aqueous Si-O scission with HF2⁻ as the etching species (SiF3-OSiF3 cluster for SiO2), explicit solvation by 3 further H2O, 1 mol dm⁻³ etchant, by an associative mechanism; PBE0-D3(BJ)/SMD//B3LYP-D4 (remark: this method missed its lab check; rough, as its top isn't a saddle; a lower path may exist); ΔG‡ at 25 °C (maximum rise in G from the reactants or any prior minimum) 60.9 kJ mol⁻¹; log10 of the Eyring rate constant per bond (s⁻¹) at 25 °C and 1 M etchant 2.1
α-aluminium oxide (R-3c), V_Al-C_Al complex, charge +3, spin 5/2, about C1 symmetry, nucleus: O with 4 Al at 1.86 to 2.08 Å, 2.43 Å from the atom with the most spin; r2SCAN on HSE06 geometries (remark: in a test radical the isotropic part was over 25% off the all-electron value); a_iso(¹⁷O) -6.31 MHz; anisotropic part b of the ¹⁷O hyperfine interaction (A∥ = a_iso + 2b) -6.02 MHz
monoclinic hafnium dioxide, F_O-F_O complex, charge 0, on the O site with 3 Hf at 2.04 to 2.14 Å, atom: F with 3 Hf at 2.20 to 2.29 Å, 1 F at 2.27 Å and 5 O at 2.55 to 2.77 Å, part of the defect; PBEsol ΔSCF on r2SCAN geometries (remark: such values missed their lab check, which had only other elements); ΔEB(F 1s) relative to F_O (q = +1) -1.30 eV
gaseous NFCl2, name: dichlorofluoroamine; ωB97M-V without VV10//ωB97X-D3(BJ); dipole moment 0.84 D; mean static electronic polarisability 6.53 Å^3
amorphous SiO2 with 4.1 OH per nm², reaction [C2H3O2]* + HfCp2Me2 → Me* + [C2H3O2]Hf(C5H5)2Me (HfCp2Me2 = bis(cyclopentadienyl)dimethylhafnium) at a full inhibitor layer of acetic acid (bound by AcOH + OH* → C2H3O2* + H2O; 3.4 per nm²), less one molecule per cell,, 1.45 nm² cell, gas at 10 Pa; transition-state theory on HSE06-D3(BJ)//r2SCAN+rVV10 (remark: not checked against measurements; from a constrained structure, not a true saddle; one patch of a glass that a learned potential made; the slab has a lower form; the true top may be higher; with estimated vibrations); log10(k/s⁻¹) from the adsorbed state at 250 °C -5.3
OH-terminated amorphous InGaZnO4 (6.9 OH/nm²), reaction O-H* + O-SiH2(NHtBu)* → (O)2SiH2* + tBuNH2 (later ligand exchange; following O-H* + SiH2(NHtBu)2 → O-SiH2(NHtBu)* + tBuNH2; the grafted Si is bonded to one O of the surface), lateral cell area of 1.16 nm²; r2SCAN+rVV10 (remark: may be largely strain; one patch of a glass that a learned potential made; other bonds change too); change in zero-point energy on reaction to the separated products 0.00 eV
substrate-free GeO2 film (tetragonal rutile, P42/mnm) with (110) orientation and 2 layers of cations, zero adsorbate coverage; one-shot HSE06 on r2SCAN+rVV10 orbitals and geometries (remark: this method missed its lab check; the k-mesh can miss a band edge); IP (bulk VBM, average of both sides) 9.14 eV
Co(CH3COCHCOCH3)3 in solid form, 4 formula units per primitive cell of the P21/c molecular crystal; rev-vdW-DF2 (remark: this method missed its lab check on differences between like compounds; melting and decomposition are ignored; this method overstates metal-organics' vapor pressures, on average over tenfold; this functional's sublimation energies depend on the pseudopotentials); log₁₀(P_sat/Pa) at 25 °C -4.9; log₁₀(P_sat/Pa) at 100 °C -0.1; log₁₀(P_sat/Pa) at 150 °C 2.2; log₁₀(P_sat/Pa) at 200 °C 3.9; sublimation temperature T_sub at a vapour pressure of 1 mmHg 422 K
the reaction hfac* + CH3OH* → Hhfac* + CH3O* on Rh(211), Hhfac: hexafluoroacetylacetone (enol), hfac: hexafluoroacetylacetonate; optB88-vdW//rev-vdW-DF2 (remark: not checked against measurements); reaction energy relative to isolated adsorbed species, without coadsorbate interactions -0.39 eV
amorphous InZnO_x (In/Zn = 1/2), Zn atom (neighbours O at 1.90, 1.93, 1.99 and 2.14 Å; H at 1.70 Å; nearest metal Zn at 3.02 Å; 1.7 Å from the defect) at interstitial H (charge 0; as H on metal; nearest metals Zn at 1.7 Å, In at 2.0 Å, Zn at 2.3 Å, In at 2.8 Å and In at 2.9 Å); HSE06 on r2SCAN geometries (remark: a learned potential made the glass; the structure isn't a minimum in HSE06; this form is never the stable one in HSE06); Ns↑ − Ns↓ in the atom's PAW sphere -0.013 electrons; p component of the local spin magnetization in the PAW sphere -0.009 electrons; d component of the site-projected spin magnetisation (PAW sphere) 0.079 electrons
otherwise hydrogen-terminated Si(110) surface, band of the Si-H stretch of SiH bonded to three Si (3 modes per cell) at the reacting site before the step Cl* + H* → HCl(g) (at two bonded surface atoms (Si-Cl and Si-H)), A_cell = 1.3 nm²; PBEsol; intensity-weighted centroid of the harmonic frequencies 2098 1/cm
wz-GaN with a cation-site Sc concentration of 8.33%, (0001) film, +2% biaxial strain, Ga44Sc4N48 SQS cell, homogeneous polarization switching via the h-BN-like structure; PBEsol; spontaneous polarisation along c, taken as half the switched charge 122.2 μC cm⁻²